* 2,2,6,6-tetramethyl-3,5-heptanedione (enol) adsorbed on hydroxylated monoclinic HfO2(-111), with 2.3 terminal OH and 2.3 bridging OH per nm², coverage 0.57 per nm², reacted: split into C11H19O2 (on Hf) and H (on O), 1 O-H bond opened: r2SCAN+rVV10 (remark: not checked against measurements; other products may be lower) reactive adsorption energy from the gas (negative if exothermic) -2.08 eV